Calculated properties

DFT-r2SCAN run on chair graphane (CH) finished: crystal density = 1.59 g/cm³, energy above the convex hull of competing phases = 49 meV/atom, cohesive energy (E_coh) = 5.09 eV atom⁻¹